Computed values

With SOGGA, we obtain for Mo8 Nb1 W2 (100) (space group C2/m, no. 12) (thickness t = 16.8 Å) a workfunction of 4.04 eV. Calculations on a neutral missing palladium atom (site 4 of 5) in Mn3 Pd12 Sb1 (space group P4/mmm, no. 123) (pure-element reservoirs, 32-atom supercell) with BEEF-vdW (remark: doubtful: it includes the strain energy of another functional's geometry) yield a defect formation enthalpy ΔH_f of 0.97 eV. Calculations on the (110) surface of RuCuAl2 (space group Fm-3m) (6.3 Å film) with rev-vdW-DF2 yield a theoretical energy band gap of 0.00 eV. Calculations on Ru1 Si1 Zr1 (space group P2₁/m, no. 11) with DFT (LDA) yield a near-Fermi-level density of states (DOS, window half-width ≈ 0.4 eV) of 0.524 states/eV per atom. With hybrid DFT (HSE06), we obtain for ordered Ba₀.₅Sr₁.₅SnTe₃ (space group P1, no. 1) a formation energy from the elements of -1.37 eV atom⁻¹. With hybrid DFT (HSE06), we obtain for a substitutional molybdenum impurity at the titanium site (site 2 of 2) in C4 Cr1 Ti3 (space group R3̄m, no. 166) (sublattice concentration 1/12) (remark: doubtful) a near-Fermi-level density of states (DOS, window half-width ≈ 0.4 eV) of 0.166 states/eV per atom, a spin polarization near the Fermi level of 17.83 %, a total spin moment per cell of 7.745 μ_B and a highest spin magnetic moment among all atomic sites of 1.991 μ_B. With hybrid DFT (HSE06), we obtain for a substitutional silver impurity at the palladium site (site 4 of 4) in Pd9 Zn1 Zr2 (space group P4/mmm, no. 123) (sublattice concentration 1/36) a near-Fermi-level density of states (DOS, window half-width ≈ 0.4 eV) of 0.241 states/eV per atom. Calculations on Co1 Fe7 (100) (space group I4/mmm, no. 139) (thickness t = 5.9 Å) with DFT-PBEsol yield a surface energy γ of 2.87 J m-2. With hybrid DFT (HSE06), we obtain for Ba1 Ir4 Si4 (001) (space group I4/m, no. 87) (thickness t = 4.1 Å) a workfunction of 4.16 eV. Calculations on Mg2 Pt9 Y1 (space group P4/mmm, no. 123) with DFT (r2SCAN) yield a unit-cell parameter a of 4.000 Å and a c-axis length of 11.89 Å. With MS-PBEl, we obtain for Ba1 Pd1 Sn1 (001) (space group P2₁3, no. 198) (thickness t = 10.6 Å) a near-Fermi-level density of states (DOS, window half-width ≈ 0.2 eV) of 0.597 states/eV per atom. With DFT (r2SCAN), we obtain for the (001) surface of rock-salt TaC (space group Fm-3m) (4.4 Å film) a surface energy γ of 1.82 J m-2. Measurements on TaC (phase not stated) find a mean surface energy of 1.29 J/m² (1373 K). Calculations on Nb2 Si2 V1 (space group P4/mbm, no. 127) with DFT-PBEsol yield a single-crystal elastic constant C33 of 314.5 GPa, a single-crystal elastic constant C44 of 156.6 GPa, an isotropic Poisson ratio (VRH) of 0.242, a polycrystalline longitudinal elastic wave velocity v_l of 7.543 km s⁻¹, a polycrystalline transverse sound velocity of 4.401 km s⁻¹ and a Debye temperature from elastic constants of 592.5 K. Calculations on a substitutional vanadium impurity at the hafnium site in ordered Hf₀.₅Zr₀.₂₅Ti₀.₂₅Se₂ (space group P2/m, no. 10) (sublattice concentration 1/6) with r2SCAN+rVV10 (remark: doubtful: it includes the strain energy of another functional's geometry) yield a substitutional energy of 2.50 eV. Calculations on a neutral missing selenium atom (site 4 of 5) in a sheet of S5 Se5 Sn4 Ti1 (supercell of 30 atoms) with DFT-PBEsol (remark: doubtful: it relaxed to a cell whose proportions differ from the given one's by over 8%) yield an EA of 5.53 eV. Calculations on the (010) surface of Al5As3Sb2 (space group Cm) (6.2 Å film) with MS2 (remark: doubtful: it includes the strain energy of another functional's geometry) yield a surface energy γ of 0.81 J m-2. Calculations on a substitutional cobalt impurity at the palladium site (site 3 of 4) in Ni1 Pd7 Pt4 (space group P3̄m1, no. 164) (3.57% Co substitution) with DFT-PBEsol yield a spin polarization near the Fermi level of -13.01 %. Calculations on a neutral Sn vacancy in Y3NiGa3Sn2 (space group P31m) (27-atom cell, from the pure elements) with optPBE-vdW (remark: doubtful: it includes the strain energy of another functional's geometry) yield a defect formation enthalpy ΔH_f of 1.25 eV. With DFT (r2SCAN), we obtain for the (111) surface of Ni6Zn2N (space group Fm-3m) (16.6 Å film) a near-Fermi-level density of states (DOS, window half-width ≈ 0.2 eV) of 0.500 states/eV per atom. Calculations on a substitutional magnesium impurity at the vanadium site in α-V₂O₅ (sublattice concentration 1/8) with hybrid DFT (HSE06) (remark: doubtful: the cell's symmetry or starting geometry may have kept it from a lower structure) yield a theoretical largest gap near E_F of 1.141 eV, a theoretical E_LUMO − E_HOMO of 0.899 eV, a total spin moment per cell of 3 μ_B and a highest spin magnetic moment among all atomic sites of 1.898 μ_B. In experiments on undoped V2O5 (Pmmn), the band gap is 2.24 eV (single crystal, semiconducting state). Calculations on Fe1 Ga2 Ni1 (space group P4/mmm, no. 123) with rMS-RPBEl yield a near-Fermi-level density of states (DOS, window half-width ≈ 0.4 eV) of 0.448 states/eV per atom. With r2SCAN+SOC, we obtain for a substitutional chlorine impurity at the tellurium site (site 1 of 2) in ordered Sc₃AsTe₁.₅Se₀.₅ (space group P1̄, no. 2) (sublattice concentration 1/9) (remark: doubtful: it includes the strain energy of another functional's geometry) a substitutional energy of -0.12 eV. With DFT-PBEsol, we obtain for PdAgO2 (space group P2/m) a B_0 of 137 GPa. Calculations on a neutral missing aluminum atom (site 1 of 6) in Al6 Ga1 N3 P4 (space group R3m, no. 160) (supercell of 42 atoms) with mBEEF (remark: doubtful) yield a total spin moment per cell of 0.375 μ_B and a highest spin magnetic moment among all atomic sites of 0.058 μ_B.